Formula & Case & Functional & Band gap of the HSE06 run from which G0W0 starts [eV] \\
\hline
hübnerite (MnWO4) & start: HSE06 & DFT (HSE06) & 3.26 \\